compound & space group & case & method & remark & result \\
\hline
(101)-oriented alpha-cristobalite SiO$_{2}$ with 4.9 Q3 Si-OH surface sites per nm² & - & band of the Hf-O stretch of OH bonded to Hf (mixed with the bend of OH bonded to Hf and Si; the 2nd highest in wavenumber of 3 such; one mode per cell) at the reacting site after the step O-Hf(C5H5)(OH)2* + H2O → O-Hf(OH)3* + CpH (earlier: HfCp(NMe2)3 binds at O-H and loses NMe2 as HNMe2, then H2O replaces the grafted group's NMe2 with OH, releasing HNMe2 (twice)), 1.6 nm² cell & r2SCAN+rVV10 & the product may have lower forms & mean length of the bonds involved in the stretch 1.981 angstrom; longitudinal interatomic force constant (Cartesian IFC) of the bond 18.6 eV/Å² \\
fluorine diffusion from below toward the Cu(100) surface & - & 1.7 F atoms/nm², from its most stable site 2.15 to 4.3 Å deep to that on the surface & RPBE on rescaled rev-vdW-DF2 geometries & not checked against measurements; a lower route may have been missed; the saddle leads to a state with a displaced host atom & energy barrier for the entire pathway, neglecting zero-point vibrational energy 0.04 eV \\
polar orthorhombic (Pca21) Hf0.5Zr0.5O2 with Al on 6.25% of the cation sites and Ta on 6.25% of the cation sites & - & (001) film at 0% biaxial strain, one quasi-random Hf14Zr14Al2Ta2O64 cell, uniform polarization reversal with the polar and spacer layers swapping roles & PBEsol & not checked against measurements & polarisation switching barrier 39.8 meV per formula unit; relative energy of the reversed state (initial state = 0, dopants not redistributed) 9.0 meV per formula unit; P$_{sp}$ (half the switching charge along c) 49.0 μC/cm² \\
amorphous oxide with a metal composition of In:Ga:Zn = 2:1:3 & - & O atom (bonded to 1 In and 3 Zn; to 1 In and 2 Zn without the defect; 2.99 Å from the defect) at an O vacancy holding two H (charge +2; as one H on metal and a hydroxyl; the missing O was bonded to 1 Ga and 3 Zn; nearest metals Zn at 1.9 Å, Zn at 2.0 Å, Zn at 2.3 Å, Ga at 3.1 Å and Zn at 3.4 Å) & LAK on r2SCAN geometries & such values missed their lab check; a learned potential made the glass & ¹⁷O NMR quadrupolar coupling parameter C_Q 3.50 MHz \\
an extra C atom in amorphous W64B20N16 & - & mean over cells, without zero-point energy & r²SCAN & not checked against measurements; a cell of the glass isn't fully settled; the settled glass's own saddles weren't calculated, which makes the barrier unsure; an unconverged hop may be higher; for H in metallic glasses such barriers are mostly above the measured ones; a learned potential made the glass & activation energy of permeation per atom, from diamond 2.36 eV \\
gaseous AlMe2(iPr-amd)⁺ & - & doublet, cation of: (N,N'-diisopropylacetamidinato)dimethylaluminium & ωB97X-D3(BJ) & - & charge on the Al atom from Hirshfeld population analysis (HPA) 0.52 e; Hirshfeld partial charge on each Me ligand -0.16 e; Hirshfeld q of the N,N'-iPr2-acetamidinate ligand 0.80 e; Hirshfeld spin population on the Al atom 0.02; Hirshfeld spin population on each methyl ligand 0; Hirshfeld spin population on the N,N'-diisopropylacetamidinato ligand 0.98 \\
amorphous oxide with a metal composition of In:Ga:Zn = 10:1:1 & - & In atom (bonded to 5 O at 2.11 to 2.18 Å), defect-free, quenched sample 7 & LAK on r2SCAN geometries & such values missed their lab check, which had only other elements; a learned potential made the glass & ¹¹⁵In C_Q 206 MHz \\
HfZrO$_{4}$ (HZO) & Pc & W$_{\mathrm{Hf}}$–H$_{\mathrm{i}}$ complex, polar orthorhombic phase, Hf and Zr in alternate (001) planes, charge +1, spin 1, about C1 symmetry, nucleus: Hf with 7 O at 2.04 to 2.24 Å, 3.42 Å from the atom with the most spin & PBEsol on HSE06 geometries & - & integrated spin magnetization in the atom's Voronoi volume 0.007 electrons \\
hydroxylated monoclinic ZrO2(-111), with 4.5 bridging OH per nm² & - & surface Zr atom (bonded to 6 O, and to O of the adsorbate; 1.6 Å below the adsorbate-free surface's top heavy atom) beside intact adsorbed W(CO)6, coverage 0.75 per nm² & r2SCAN+rVV10 & - & Zr-O bond length (min) 1.99 angstrom; d$_{max}$(Zr–O) 2.32 angstrom; Zr–O bond length to the adsorbate 2.61 angstrom \\
exchange reaction SiH$_{2}$(OCH$_{3}$)$_{2}$(g) + BH$_{3}$(g) → SiH$_{3}$OCH$_{3}$(g) + BH$_{2}$OCH$_{3}$(g) & - & - & transition-state theory with Eckart tunneling on ωB97M-V//ωB97X-D3(BJ) & not checked against measurements; overstated, as the saddle lies below the reactants & log₁₀[k$_{∞}$(100 °C)/(cm³ molec⁻¹ s⁻¹)] -13.0; log₁₀[k$_{∞}$(200 °C)/(cm³ molec⁻¹ s⁻¹)] -13.2; log₁₀[k$_{∞}$(300 °C)/(cm³ molec⁻¹ s⁻¹)] -13.3; log₁₀[k$_{∞}$(400 °C)/(cm³ molec⁻¹ s⁻¹)] -13.3 \\
amorphous HfSiO4 & - & reaction Si-O + HBr → Si-Br + H-O of one molecule with one Si-O bond, at one 1.62 Å bond picked as typical, with the attacked Si bonded to 4 O, and the leaving O to 2 Si at an angle of 138° to the bond, at the transition state & r2SCAN+rVV10 & a learned potential made the glass & distance between the attacked Si and the leaving O 1.82 angstrom; Si–Br distance (attacked atom to the molecule's Br) 2.68 angstrom; separation between the incoming molecule's Br and the transferred H 1.93 angstrom; O···H distance (leaving atom to transferred atom) 1.04 angstrom \\
clean monoclinic HfO$_{2}$($\bar{1}$11) surface & - & surface O atom (bonded to 2 Hf, and to P of the adsorbate; 0.1 Å above the adsorbate-free surface's top heavy atom) beside reacted PCl3 (split into Cl2P (on Hf and O) and Cl (on Hf)), coverage 0.76 per nm² & r2SCAN on r2SCAN+rVV10 geometries & other products may be lower & net Bader charge of the oxygen atom in the ground state -1.47 e; Bader charge on core-ionised O, counting the hole's positive charge -0.88 e \\
Si2N2O & Cmc21 & Al on Si's site next to Al on Si's site, charge +1, spin 3/2, about C1 symmetry, nucleus: O with 2 Si at 1.61 to 1.65 Å, 4.16 Å from the atom with the most spin & DD-PBE0 on HSE06 geometries & - & ¹⁷O isotropic hyperfine coupling constant -4.38 MHz; anisotropic part b of the ¹⁷O hyperfine interaction (A∥ = a$_{iso}$ + 2b) -1.75 MHz; e²qQ/h for ¹⁷O -5.19 MHz; integrated spin magnetization in the atom's Voronoi volume 0.027 electrons \\
Ti3SiC2 & P63/mmc & Os migration by the vacancy mechanism, on Si's site, paired with a vacancy of Si & PBEsol on r2SCAN geometries & not checked against measurements; the host rearranges differently round the pair and the lone vacancy & impurity–vacancy binding energy (positive if attractive) 0.07 eV \\
O(2×2)/Ru(0001) surface with hcp-site O at 1/4 ML coverage & - & Si atom (bonded to 4 I, and to O of the surface) of intact adsorbed SiI4, coverage 0.99 per nm² & RPBE ΔSCF on r2SCAN+rVV10 geometries & its lab check passed, but had no case like this; at best metastable, as a reacted form is lower & binding energy of the Si 2p3/2 photoemission line (zero at the Fermi level, calibrated using one measured line) 101.22 eV \\
bare tetragonal SrTiO3(001), SrO-ended & - & ordered monolayer of the alcohol C4H10O (R-OH → RO* + H*, R = butyl, H* on a surface anion), 3.3 molecules per nm², 1 per cell & rev-vdW-DF2 & - & number of gauche torsions along the tails, N$_{g}$ 0 per cell; mean molecule–substrate bond count 2 per molecule; mean bond length between adsorbate O and surface Sr 2.57 angstrom \\
HCl etching of the In-O bond of the In(OH)$_{2}$(H$_{2}$O)-OSn(OH)$_{3}$ cluster (model of an In, Ga, Zn or Sn oxide, e.g. IGZO or ITO) in water & - & 3 further explicit waters, etchant at 1 mol/L, its parts already together, a path on which the metal first binds the new group & r2SCAN-D4/SMD//B3LYP-D4 & this method missed its lab check; includes the metal's uptake of water; the metal may hold too few waters; forms with a further bridge, which can be much lower, were left out & free energy of the In–Cl bond-forming transition state TS1 relative to the isolated reactants at 25 °C -106.0 kJ/mol; G$_{rel}$ of the product complex (25 °C, reference: infinitely separated reactants) -128.9 kJ/mol \\
gallium zinc oxide (amorphous, 2 Ga per 1 Zn) & - & nearest metal to an H on metal at an O vacancy holding two H (charge +2) & r2SCAN ΔSCF & not checked against measurements; a learned potential made the glass; without the cell's charged background, about 0.2 eV higher per unit of positive charge; most sites include a lasting rearrangement of the glass & average Ga 2p chemical shift at 7 gallium sites from the mean gallium binding energy in the defect-free film 0.27 eV; lowest Ga 2p chemical shift from the mean gallium binding energy in the defect-free film (7 sites where the atom is gallium) -0.08 eV; XPS binding-energy shift of Ga 2p from the gallium average in the defect-free film (highest value among 7 sites where the probed atom is Ga) 0.73 eV; average Ga 2p BE shift for the 4 sites with 3 O and 1 H nearest neighbors (vs. the Ga mean in the defect-free film) 0.18 eV; average Ga 2p BE shift for the 3 sites with 4 O and 1 H nearest neighbors (vs. the Ga mean in the defect-free film) 0.40 eV \\
indium gallium oxide (amorphous, 1 In per 5 Ga) & - & O atom (bonded to 3 Ga; 2.83 Å from the defect) at an O vacancy holding two H (charge 0; as two H on metals; the missing O was bonded to 3 Ga; nearest metals Ga at 2.0 Å, Ga at 2.1 Å, Ga at 2.5 Å, Ga at 3.4 Å and In at 3.5 Å) & r²SCAN & such values missed their lab check; a learned potential made the glass & ¹⁷O NMR quadrupolar coupling parameter C_Q 4.89 MHz; asymmetry parameter of the nuclear quadrupole interaction 0.65 \\
short-circuited SrRuO$_{3}$(001)/wurtzite GaN(0001)/SrRuO$_{3}$(001) capacitor with RuO$_{2}$-terminated electrodes & - & 8 cation planes thick, cubic perovskite SrRuO3 strained to fit the film, single domain & PBEsol on r2SCAN+rVV10 geometries & the same calculation in r2SCAN+rVV10 missed its lab check; an electrode reconstructed; an interface reacted; a band edge may be pinned at the Fermi level; includes any change in the interface's bonding & change in electron Schottky barrier height on polarization reversal (P away from minus toward the electrode) 1.09 eV \\
gas-phase reaction of TiF$_{4}$ with CH$_{3}$C(O)OH to form Ti(CH$_{3}$C(O)O)F$_{3}$ by proton transfer and HF elimination & - & - & PW6B95-D3(BJ)//ωB97X-D3(BJ) & the same calculation in ωB97M-V missed its lab check on activation energies; the saddle lies below the separated products & H(TS) − H(separated reactants) at 298 K on the singlet (S = 0) surface 17.5 kJ/mol \\
gallium zinc oxide (amorphous, 1 Ga per 1 Zn) & - & O atom (neighbours Ga at 1.84 Å (which has 4 O), Ga at 1.86 Å (5 O), Zn at 1.95 Å (3 O); 3.84 Å from the defect) at an O vacancy holding one H (charge 0; as H on metal; the missing O was bonded to 1 Ga and 2 Zn; nearest metals Ga at 1.7 Å, Zn at 2.0 Å, Zn at 2.1 Å, Ga at 2.9 Å and Zn at 3.3 Å) & r²SCAN & a learned potential made the glass; it may ionize in a larger cell; this form is never the stable one in HSE06 & s-projected atomic spin population (PAW sphere) 0.005 electrons; α minus β p-electron population in the atom's PAW sphere 0.031 electrons \\
N2 adsorbed on Si(111), with one Cl on each top Si atom & - & coverage 0.87 per nm², intact & HSE06-D3//r2SCAN+rVV10 & not checked against measurements & ΔE$_{ads}$ (negative means binding) -0.10 eV \\
sphalerite zinc selenide & - & Au$_{\mathrm{Zn}}$, charge -1, atom: Zn with 4 Se at 2.41 to 2.47 Å, 4.0 Å from the defect & PBEsol ΔSCF on r2SCAN geometries & such values missed their lab check, which had only other elements & Zn 2p core-level shift relative to the perfect crystal -0.40 eV \\
hydroxylated hexagonal La2O3(0001), with 10.0 OH per nm² & - & reaction OH* + NH3 → NH2* + H2O (surface group's replacement), 1.20 nm² cell & HSE06-D3(BJ)//r2SCAN+rVV10 & not checked against measurements; the product isn't quite the equation's & E(separated products) − E(separated reactants) 1.54 eV; reaction energy to the adsorbed product state, referenced to the separated reactants, before desorption 0.69 eV; energy required to desorb the gaseous product 0.85 eV \\
six-coordinate site of α-AlF$_{3}$(01$\bar{1}$2) & - & reaction Al(CF3COO)* + 2 F* → Al vacancy + AlF2(CF3COO)(g) at a top Al atom (originally bonded to 6 F), 1.92 nm² cell & HSE06-D3(BJ)//r2SCAN+rVV10 & not checked against measurements & etch product desorption energy 6.07 eV \\
zinc-blende-type AlN alloyed with Li and Hf at cation fractions of 8.33% and 16.7%, respectively & - & stress-free, one quasi-random Al36Hf8Li4N48 cell & PBEsol & the same calculation in HSE06 missed its lab check & calculated energy band gap (counting any defect levels) 0.60 eV \\
CHCCCH on Al/Ru-terminated RuAl(110) & - & - & detailed balance with unit sticking on r2SCAN+rVV10//rev-vdW-DF2 & the same calculation in rev-vdW-DF2 missed its lab check on binding energies; the slab's lower magnetic state isn't used & log10(k$_{des}$/s⁻¹) at 200 °C -30.3; log10(k$_{des}$/s⁻¹) at 300 °C -21.8; log10(k$_{des}$/s⁻¹) at 400 °C -15.8 \\
the reaction SiH3CH3* → CH3* + SiH3* on Si-terminated tetragonal MoSi2(112) precovered with 4.0 N(CH3)2 per nm² & - & 1.24 nm² cell & rev-vdW-DF2 & this method missed its lab check on clean surfaces' barriers; the barrier may be too low, as DFT didn't follow the whole path & forward activation barrier from the adsorbed reactant 1.91 eV; energy of the activated complex relative to the reactant in the gas phase 1.62 eV \\
non-crystalline Zr$_{2}$Al$_{2}$O$_{7}$ & - & reaction Zr-O + HBr → Zr-Br + H-O of one molecule with one Zr-O bond, at one 2.17 Å bond picked for a low transition state and for a low product, with the attacked Zr bonded to 7 O, and the leaving O to 1 Al and 2 Zr at angles of 99° and 138° to the bond & PBE0-D3(BJ) on r2SCAN+rVV10 geometries & the same calculation in r2SCAN+rVV10 missed its lab check on reaction energies; a learned potential made the glass; other bonds change too; the search is unsure in glasses with a metal; the molecule falls apart with no barrier; the attacked bond doesn't fully break & E(product) − E(empty glass) − E(free molecule) -0.66 eV \\
oxygen interstitial in a-In$_{2}$O$_{3}$ & - & at a site where it rests at charge 0 as a peroxide ion, with O bonded to In at 2.21 Å, In at 2.42 Å, and O bonded to In at 2.25 Å, In at 2.32 Å, In at 2.56 Å & r²SCAN & a learned potential made the glass; not checked against measurements, and a related check on crystals missed; the RPA puts such levels lower in energy; one site in one model & (0/-2) level's depth below the conduction band minimum 0.73 eV \\
Ru$_{2}$Si & Pnma & off-center O on the Ru site, the 4c Ru site whose nearest neighbor is Si at 2.44 Å & PBEsol & not checked against measurements & defect formation energy relative to the lowest-energy O site at the Ru-rich limit where a native defect becomes spontaneous 0.78 eV; defect formation energy relative to the lowest-energy O site at the Si-rich limit where a native defect becomes spontaneous 0.20 eV; defect formation energy relative to the lowest-energy O site, with chemical potentials halfway between their extremes 0.45 eV \\